Simulation summary

rhombohedral barium hexafluoroiridate(IV) (space group R-3); r²SCAN; bulk modulus 43 GPa
monoclinic Y5NbMo2O16 (space group P2/c); GGA-PBEsol; bulk modulus 123 GPa
hexagonal KSnSb (space group P63mc); r²SCAN; bulk modulus 23 GPa
rhombohedral Tb3Al (space group R-3m); r²SCAN; bulk modulus 50 GPa
trigonal ThOs2P2 (space group P3221); r²SCAN; bulk modulus 201 GPa
tetragonal ZnBiSb (space group P41212); r²SCAN; bulk modulus 39 GPa
hexagonal Mg2BN2Br (space group P-6m2); r²SCAN; bulk modulus 79 GPa
CsSc(SeO3)2 (space group Pnma); r2SCAN+rVV10; bulk modulus 36 GPa
Cs2BaPbF6 (space group P21/c); r²SCAN; bulk modulus 39 GPa
hexagonal RuRhAl5Si (space group P-6m2); r²SCAN; bulk modulus 156 GPa
rhombohedral Sr2Y2N3 (space group R-3m); r²SCAN; bulk modulus 63 GPa
Mo3Re4Al (space group Im-3m); GGA-PBEsol; bulk modulus 311 GPa
tetragonal tungsten phosphide (space group I41md); r²SCAN; bulk modulus 256 GPa
orthorhombic TlMnAuO5 (space group Pbam); r2SCAN+U; bulk modulus 115 GPa
tetragonal Be3PdTe4 (space group P-4m2); r2SCAN+rVV10; bulk modulus 65 GPa
rhombohedral NaHf4S7 (space group R3m); r2SCAN+rVV10; bulk modulus 49 GPa
orthorhombic ScCuBe4 (space group Cmmm); GGA-PBEsol; bulk modulus 118 GPa
Sc2OSe2 (space group C2/m); r2SCAN+rVV10; bulk modulus 80 GPa
tetragonal zinc silicon arsenide (space group P-42c); r2SCAN+rVV10; bulk modulus 80 GPa
cubic Rb3LiAg2Si3Te9 (space group P213); r2SCAN+rVV10; bulk modulus 11 GPa
orthorhombic YTaB4 (space group Pbam); r²SCAN; bulk modulus 216 GPa
triclinic SrPbCu4O4 (space group P-1); r2SCAN+U; bulk modulus 62 GPa
tetragonal Cu2Ag6Zn3Si2 (space group P4/mmm); r²SCAN; bulk modulus 109 GPa
LiSc2HfO2N2 (space group R-3m); r2SCAN+rVV10; bulk modulus 161 GPa